With r²SCAN + Boltzmann transport, we obtain for a (110)-oriented θ-CuAl₂ surface ending in a layer of Al and bearing a single Cu adatom in each cell (cut with its top layer 1.35 Å above the next (Al) layer, termination variant 1, 163 Å² surface cell) (remark: this method missed its lab check on pure metals) a diffuseness 1 - p of electron scattering (share of drift momentum lost, 0 if specular) of 0.409, an added resistivity times thickness per surface of a thick film (averaged over current directions) of 5.35 μΩ cm nm, an added resistivity times thickness per surface of a thick film (current along [001]) of 4.43 μΩ cm nm, an added resistivity times thickness per surface of a thick film (current along [1-10]) of 6.29 μΩ cm nm, a diffuse-scattering cross-section per defect of 3.7 Å² and a rise in resistivity times thickness over the clean surface's, scaled to one defect per nm² of 0.48 μΩ cm nm.
With PBEsol + Boltzmann transport, we obtain for Pnma Rh2Si(010) with one adsorbed N atom per cell (slab cell with in-plane area A = 80 Å^2) (remark: the same calculation in r2SCAN missed its lab check on pure metals; a wider cell would probably scatter more) a diffuseness 1 - p of electron scattering (share of drift momentum lost, 0 if specular) of 0.646, an added resistivity times thickness per surface of a thick film (averaged over current directions) of 14.68 μΩ cm nm, an added resistivity times thickness per surface of a thick film (current along [100]) of 19.62 μΩ cm nm, an added resistivity times thickness per surface of a thick film (current along [001]) of 9.75 μΩ cm nm, a diffuse-scattering cross-section per defect of 17.1 Å² and a rise in resistivity times thickness over the clean surface's, scaled to one defect per nm² of 3.88 μΩ cm nm.
Calculations on C2/m Al₈Mo₃(001), Al termination, smooth bare surface (cut with its top layer 1.16 Å above the next (Mo) layer, primitive surface cell, cell with β = 101°) with PBEsol + Boltzmann transport (remark: the same calculation in r2SCAN missed its lab check on pure metals) yield a diffuseness 1 - p of electron scattering (share of drift momentum lost, 0 if specular) of 0.135, an added resistivity times thickness per surface of a thick film (averaged over current directions) of 118.07 μΩ cm nm, an added resistivity times thickness per surface of a thick film (current along [010]) of 94.57 μΩ cm nm, an added resistivity times thickness per surface of a thick film (current along [100]) of 141.89 μΩ cm nm, a diffuseness 1 - p of electron scattering (share of drift momentum lost, 0 if specular) (before relaxation) of 0.135 and an added resistivity times thickness per surface of a thick film (if it were fully diffuse) of 874.04 μΩ cm nm.
Calculations on D022 Al3Ti(112) under a thin melt-quenched SiO2 layer (layer loading 38 atoms per square nanometre, mean of 2 model structures, 110 Å² cell in plane) with LAK + Boltzmann transport (remark: the same calculation in r2SCAN missed its lab check on pure metals; a learned potential made the layer) yield a diffuseness 1 - p of electron scattering (share of drift momentum lost, 0 if specular) of 0.915, an added resistivity times thickness per surface of a thick film (averaged over current directions) of 23.11 μΩ cm nm, an added resistivity times thickness per surface of a thick film (current along [11-1]) of 27.67 μΩ cm nm and an added resistivity times thickness per surface of a thick film (current along [1-10]) of 18.56 μΩ cm nm.
Calculations on TiN/Ir(100) interface with fcc Ir and a thin melt-quenched TiN layer (layer loading 44 atoms per square nanometre, mean of 2 model structures, 118 Å² cell in plane) with PBEsol with spin–orbit coupling + Boltzmann transport (remark: the same calculation in r2SCAN missed its lab check; a learned potential made the layer; so thin a layer can crystallize, which makes the result depend on the cell) yield a diffuseness 1 - p of electron scattering (share of drift momentum lost, 0 if specular) of 0.711 and an added resistivity times thickness per surface of a thick film of 5.47 μΩ cm nm.
With r²SCAN + Boltzmann transport, we obtain for TaN/Cu(110) interface with fcc Cu and a thin melt-quenched TaN layer (layer loading 44 atoms per square nanometre, mean of 2 model structures, 108 Å² cell in plane) (remark: this method missed its lab check; a learned potential made the layer) a diffuseness 1 - p of electron scattering (share of drift momentum lost, 0 if specular) of 0.988, an added resistivity times thickness per surface of a thick film (averaged over current directions) of 12.99 μΩ cm nm, an added resistivity times thickness per surface of a thick film (current along [1-10]) of 12.66 μΩ cm nm and an added resistivity times thickness per surface of a thick film (current along [001]) of 13.33 μΩ cm nm.
Calculations on bcc Mo(111) with one adsorbed H atom per cell (155 Å² surface cell) with PBEsol + Boltzmann transport (remark: the same calculation in r2SCAN missed its lab check) yield a diffuseness 1 - p of electron scattering (share of drift momentum lost, 0 if specular) of 0.945, an added resistivity times thickness per surface of a thick film of 10.64 μΩ cm nm, a diffuse-scattering cross-section per defect of -1.6 Å² and a rise in resistivity times thickness over the clean surface's, scaled to one defect per nm² of -0.18 μΩ cm nm.
Calculations on CsCl-type IrAl(110) with a flat, clean surface (primitive surface cell) with PBEsol + Boltzmann transport (remark: the same calculation in r2SCAN missed its lab check on pure metals) yield a diffuseness 1 - p of electron scattering (share of drift momentum lost, 0 if specular) of 0.238, an added resistivity times thickness per surface of a thick film (averaged over current directions) of 9.72 μΩ cm nm, an added resistivity times thickness per surface of a thick film (current along [001]) of 1.70 μΩ cm nm, an added resistivity times thickness per surface of a thick film (current along [1-10]) of 18.03 μΩ cm nm, a diffuseness 1 - p of electron scattering (share of drift momentum lost, 0 if specular) (before relaxation) of 0.256 and an added resistivity times thickness per surface of a thick film (if it were fully diffuse) of 40.83 μΩ cm nm.
With PBEsol + Boltzmann transport, we obtain for the aluminum-terminated CsCl-type RuAl(100) surface after adsorption of one nitrogen atom per cell (slab cell with in-plane area A = 142 Å^2) (remark: the same calculation in r2SCAN missed its lab check on pure metals; a wider cell would probably scatter more) a diffuseness 1 - p of electron scattering (share of drift momentum lost, 0 if specular) of 0.194, an added resistivity times thickness per surface of a thick film of 1.64 μΩ cm nm, a diffuse-scattering cross-section per defect of 25.6 Å² and a rise in resistivity times thickness over the clean surface's, scaled to one defect per nm² of 2.17 μΩ cm nm.
With r²SCAN + Boltzmann transport, we obtain for TiN-capped Ru₂Al₃(110) in the Os₂Al₃ structure, thin cap generated by melt-quench (layer loading 44 atoms per square nanometre, mean of 2 model structures, 155 Å² cell in plane) (remark: this method missed its lab check on pure metals; a learned potential made the layer; so thin a layer can crystallize, which makes the result depend on the cell) a diffuseness 1 - p of electron scattering (share of drift momentum lost, 0 if specular) of 0.785, an added resistivity times thickness per surface of a thick film (averaged over current directions) of 40.01 μΩ cm nm, an added resistivity times thickness per surface of a thick film (current along [1-10]) of 23.98 μΩ cm nm and an added resistivity times thickness per surface of a thick film (current along [001]) of 56.06 μΩ cm nm.
Calculations on D513 Cu2Al3(11-20) with one adsorbed O atom per cell (slab cell with in-plane area A = 142 Å^2) with LAK + Boltzmann transport (remark: the same calculation in r2SCAN missed its lab check on pure metals; a wider cell would probably scatter more) yield a diffuseness 1 - p of electron scattering (share of drift momentum lost, 0 if specular) of 0.461, an added resistivity times thickness per surface of a thick film (averaged over current directions) of 13.11 μΩ cm nm, an added resistivity times thickness per surface of a thick film (current along [0001]) of 17.17 μΩ cm nm, an added resistivity times thickness per surface of a thick film (current along [1-100]) of 8.97 μΩ cm nm, a diffuse-scattering cross-section per defect of 19.5 Å² and a rise in resistivity times thickness over the clean surface's, scaled to one defect per nm² of 5.54 μΩ cm nm.
With PBEsol + Boltzmann transport, we obtain for fcc Ir(111) with one adsorbed Ir atom per cell (102 Å² surface cell) (remark: the same calculation in r2SCAN missed its lab check) a diffuseness 1 - p of electron scattering (share of drift momentum lost, 0 if specular) of 0.739, an added resistivity times thickness per surface of a thick film of 4.34 μΩ cm nm, a diffuse-scattering cross-section per defect of 20.8 Å² and a rise in resistivity times thickness over the clean surface's, scaled to one defect per nm² of 1.22 μΩ cm nm.
With PBEsol with spin–orbit coupling + Boltzmann transport, we obtain for bcc W(110) slab with one O adsorbate atom per surface supercell (slab cell with in-plane area A = 114 Å^2) (remark: the same calculation in r2SCAN missed its lab check) a diffuseness 1 - p of electron scattering (share of drift momentum lost, 0 if specular) of 0.278, an added resistivity times thickness per surface of a thick film (averaged over current directions) of 4.38 μΩ cm nm, an added resistivity times thickness per surface of a thick film (current along [001]) of 4.74 μΩ cm nm, an added resistivity times thickness per surface of a thick film (current along [1-10]) of 4.03 μΩ cm nm, a diffuse-scattering cross-section per defect of 24.0 Å² and a rise in resistivity times thickness over the clean surface's, scaled to one defect per nm² of 3.78 μΩ cm nm.
With LAK + Boltzmann transport, we obtain for fcc Al(111) under a thin melt-quenched SiO2 layer deposited with about 4 extra O atoms per nm² (layer loading 42 atoms per square nanometre, mean of 2 model structures, 111 Å² cell in plane) (remark: the same calculation in r2SCAN missed its lab check; a learned potential made the layer) a diffuseness 1 - p of electron scattering (share of drift momentum lost, 0 if specular) of 0.879 and an added resistivity times thickness per surface of a thick film of 8.50 μΩ cm nm.
With r²SCAN + Boltzmann transport, we obtain for C40 VSi2(0001) with a flat, clean surface (1×1 surface unit cell) (remark: this method missed its lab check on pure metals; a lower electronic state was found but not used) a diffuseness 1 - p of electron scattering (share of drift momentum lost, 0 if specular) of 0.096, an added resistivity times thickness per surface of a thick film (averaged over current directions) of 2.41 μΩ cm nm, an added resistivity times thickness per surface of a thick film (current along the less resistive of two perpendicular surface axes) of 1.80 μΩ cm nm, an added resistivity times thickness per surface of a thick film (current along the more resistive of two perpendicular surface axes) of 3.03 μΩ cm nm, a diffuseness 1 - p of electron scattering (share of drift momentum lost, 0 if specular) (before relaxation) of 0.116 and an added resistivity times thickness per surface of a thick film (if it were fully diffuse) of 25.05 μΩ cm nm.
With LAK + Boltzmann transport, we obtain for I4/mmm Pt2Si(112) with one adsorbed O atom per cell (slab cell with in-plane area A = 137 Å^2) (remark: the same calculation in r2SCAN missed its lab check on pure metals) a diffuseness 1 - p of electron scattering (share of drift momentum lost, 0 if specular) of 0.814, an added resistivity times thickness per surface of a thick film (averaged over current directions) of 24.40 μΩ cm nm, an added resistivity times thickness per surface of a thick film (current along [11-1]) of 20.13 μΩ cm nm, an added resistivity times thickness per surface of a thick film (current along [1-10]) of 28.65 μΩ cm nm, a diffuse-scattering cross-section per defect of 1.9 Å² and a rise in resistivity times thickness over the clean surface's, scaled to one defect per nm² of 0.56 μΩ cm nm.
Calculations on fcc Cu(100) with one adsorbed Cu atom per cell (102 Å² surface cell) with PBEsol + Boltzmann transport (remark: the same calculation in r2SCAN missed its lab check) yield a diffuseness 1 - p of electron scattering (share of drift momentum lost, 0 if specular) of 0.149, an added resistivity times thickness per surface of a thick film of 1.71 μΩ cm nm, a diffuse-scattering cross-section per defect of 14.6 Å² and a rise in resistivity times thickness over the clean surface's, scaled to one defect per nm² of 1.68 μΩ cm nm.
Calculations on hcp Ru(10-11) roughened by 0.5 monolayer of its own atoms on random lattice sites (mean of 2 samples, cut with its top layer 0.34 Å above the next, 105 Å² surface cell) with PBEsol + Boltzmann transport (remark: the same calculation in r2SCAN missed its lab check) yield a diffuseness 1 - p of electron scattering (share of drift momentum lost, 0 if specular) of 0.882, an added resistivity times thickness per surface of a thick film (averaged over current directions) of 7.99 μΩ cm nm, an added resistivity times thickness per surface of a thick film (current along [1-210]) of 8.00 μΩ cm nm and an added resistivity times thickness per surface of a thick film (current along [10-1-2]) of 7.97 μΩ cm nm.
With PBEsol + Boltzmann transport, we obtain for D022 Al3Ti(112) roughened by 0.5 monolayer of its own atoms on random lattice sites (average of 2 samples, 110 Å² surface supercell) (remark: the same calculation in r2SCAN missed its lab check on pure metals) a diffuseness 1 - p of electron scattering (share of drift momentum lost, 0 if specular) of 0.895, an added resistivity times thickness per surface of a thick film (averaged over current directions) of 22.57 μΩ cm nm, an added resistivity times thickness per surface of a thick film (current along [11-1]) of 26.18 μΩ cm nm and an added resistivity times thickness per surface of a thick film (current along [1-10]) of 18.98 μΩ cm nm.
Calculations on Si-terminated C54 TiSi2(010) with a flat, clean surface (cut with its top layer 0.72 Å above the next (Ti) layer, 163 Å² surface cell, with a the shortest axis and c the longest) with r²SCAN + Boltzmann transport (remark: this method missed its lab check on pure metals; the bare face reconstructs in this cell) yield a diffuseness 1 - p of electron scattering (share of drift momentum lost, 0 if specular) of 0.432, an added resistivity times thickness per surface of a thick film (averaged over current directions) of 8.36 μΩ cm nm, an added resistivity times thickness per surface of a thick film (current along [100]) of 4.61 μΩ cm nm, an added resistivity times thickness per surface of a thick film (current along [001]) of 12.22 μΩ cm nm, a diffuseness 1 - p of electron scattering (share of drift momentum lost, 0 if specular) (before relaxation) of 0.172 and an added resistivity times thickness per surface of a thick film (if it were fully diffuse) of 19.35 μΩ cm nm.
Calculations on CsCl-type NiAl(110) roughened by a half-monolayer strip of its own atoms between two straight steps (inter-step distance around 12.1 Å, slab cross-section 70 Å²) with PBEsol + Boltzmann transport (remark: the same calculation in r2SCAN missed its lab check on pure metals) yield a diffuseness 1 - p of electron scattering (share of drift momentum lost, 0 if specular) of 0.555, an added resistivity times thickness per surface of a thick film (averaged over current directions) of 7.64 μΩ cm nm, an added resistivity times thickness per surface of a thick film (current along [001], parallel to the steps) of 5.62 μΩ cm nm and an added resistivity times thickness per surface of a thick film (current along [1-10], across the steps) of 9.65 μΩ cm nm.
Calculations on bcc Mo(211) under a thin melt-quenched TiN layer (layer of 44 atoms per nm², mean of 2 samples, 146 Å² surface cell) with LAK + Boltzmann transport (remark: the same calculation in r2SCAN missed its lab check; a learned potential made the layer; so thin a layer can crystallize, which makes the result depend on the cell) yield a diffuseness 1 - p of electron scattering (share of drift momentum lost, 0 if specular) of 0.747, an added resistivity times thickness per surface of a thick film (averaged over current directions) of 8.86 μΩ cm nm, an added resistivity times thickness per surface of a thick film (current along [1-1-1]) of 7.90 μΩ cm nm and an added resistivity times thickness per surface of a thick film (current along [01-1]) of 9.82 μΩ cm nm.
With LAK + Boltzmann transport, we obtain for C11b WSi₂(001), Si termination, smooth bare surface (as-cut d_12 = 1.29 Å, second layer (W), 1x1 surface unit cell) (remark: the same calculation in r2SCAN missed its lab check on pure metals) a diffuseness 1 - p of electron scattering (share of drift momentum lost, 0 if specular) of 0.000, an added resistivity times thickness per surface of a thick film of 0.02 μΩ cm nm, a diffuseness 1 - p of electron scattering (share of drift momentum lost, 0 if specular) (before relaxation) of 0.000 and an added resistivity times thickness per surface of a thick film (if it were fully diffuse) of 57.15 μΩ cm nm.
With PBEsol + Boltzmann transport, we obtain for L12 Zr3Al(111) with a flat, clean surface (1×1 surface unit cell) (remark: the same calculation in r2SCAN missed its lab check on pure metals; a lower electronic state was found but not used) a diffuseness 1 - p of electron scattering (share of drift momentum lost, 0 if specular) of 0.850, an added resistivity times thickness per surface of a thick film of 21.26 μΩ cm nm, a diffuseness 1 - p of electron scattering (share of drift momentum lost, 0 if specular) (before relaxation) of 0.873 and an added resistivity times thickness per surface of a thick film (if it were fully diffuse) of 25.00 μΩ cm nm.